Fe3Ir4 (C2/m), (111) surface
functional: DFT-r2SCAN
surface energy per unit area: 2.7 J m-2

LiSrP (P63/mmc), (11-20) surface
functional: DFT-r2SCAN
surface energy per unit area: 0.8 J m-2

(010)-oriented Pt4Si surface (Pbcm)
functional: DFT-r2SCAN
surface energy per unit area: 1.4 J m-2

(10-1)-oriented lithium nickel oxide surface (C2/m)
functional: DFT-r2SCAN
surface energy per unit area: 0.8 J m-2

(111)-oriented MnP-type iridium monosilicide surface
functional: DFT-r2SCAN
surface energy per unit area: 2.1 J m-2

(01-12)-oriented calcium orthotellurate surface (R-3)
functional: DFT-r2SCAN
surface energy per unit area: 1.2 J m-2

Hf2Ni3Al5 (Cmc21), (010) surface, no spin
functional: DFT-r2SCAN
surface energy per unit area: 1.9 J m-2

(100)-oriented FeBe3 surface (Pm-3m)
functional: DFT-r2SCAN
surface energy per unit area: 2.8 J m-2

(311)-oriented Sc2OsAu surface (Fm-3m)
functional: DFT-r2SCAN
surface energy per unit area: 1.8 J m-2

(111)-oriented FeCoB surface (Fmmm)
functional: DFT-r2SCAN
surface energy per unit area: 2.7 J m-2

orthorhombic Sb2Se3 (Pnma), (100) surface
functional: r²SCAN+rVV10
surface energy per unit area: 0.2 J m-2

(21-34)-oriented Lu3AlO6 surface (R-3)
functional: DFT-PBEsol
surface energy per unit area: 1.4 J m-2

(10-17)-oriented RbInBr2 surface (R-3m)
functional: r²SCAN+rVV10
remark: perhaps lowered by a distortion
surface energy per unit area: 0.1 J m-2

(310)-oriented cubic perovskite cesium calcium chloride surface (Pm-3m)
functional: r²SCAN+rVV10
surface energy per unit area: 0.4 J m-2

La2Mn3Cu9As7 (P-6), (10-10) surface
functional: DFT-r2SCAN
remark: may be polar
surface energy per unit area: 0.8 J m-2

(103)-oriented MgAl2GeN4 surface (I-42m)
functional: DFT-r2SCAN
surface energy per unit area: 2.6 J m-2

(11-20)-oriented Hf5CuBi3 surface (P6_3/mcm)
functional: DFT-r2SCAN
surface energy per unit area: 1.1 J m-2

(103)-oriented stannite-type Cu2CdSiTe4 surface
functional: DFT-r2SCAN
surface energy per unit area: 0.4 J m-2

(10-14)-oriented MgVO2 surface (R-3m)
functional: r²SCAN+U
surface energy per unit area: 1.3 J m-2

Sr2NdRuO6 (Pc), (010) surface
functional: DFT-r2SCAN
surface energy per unit area: 1.0 J m-2

(10-17)-oriented Fe5Ge2 surface (R-3m)
functional: r²SCAN+rVV10
surface energy per unit area: 1.9 J m-2

(021)-oriented In2Te2Se surface (Cc)
functional: r²SCAN+rVV10
surface energy per unit area: 0.5 J m-2

Mg6Ni (P-1), (21-1) surface, no spin
functional: DFT-r2SCAN
surface energy per unit area: 0.8 J m-2

(10-10)-oriented ScPt2B surface (P6_222)
functional: DFT-r2SCAN
surface energy per unit area: 1.9 J m-2

(0001)-oriented ordered Al2CSe0.5S0.5 surface (R3m)
functional: DFT-r2SCAN
surface energy per unit area: 0.0 J m-2

RaF2 (Fm-3m), (111) surface
functional: r²SCAN+rVV10
surface energy per unit area: 0.4 J m-2

δ-Ni2Al3 (P-3m1), (01-12) surface, no spin
functional: DFT-r2SCAN
surface energy per unit area: 2.0 J m-2

(110)-oriented NdTh5 surface (P4/mmm)
functional: DFT-r2SCAN
surface energy per unit area: 1.1 J m-2

(001)-oriented Li2BeI4 surface (I-42m)
functional: r²SCAN+rVV10
surface energy per unit area: 0.2 J m-2

(100)-oriented KTlSe3 surface (P2_1/c)
functional: DFT-r2SCAN
surface energy per unit area: 0.1 J m-2

(001)-oriented MgB3O3(OH)5·5H2O surface (P-1)
functional: r²SCAN+rVV10
surface energy per unit area: 0.3 J m-2

(111)-oriented L12 Fe3Ni surface
functional: DFT-r2SCAN
surface energy per unit area: 2.3 J m-2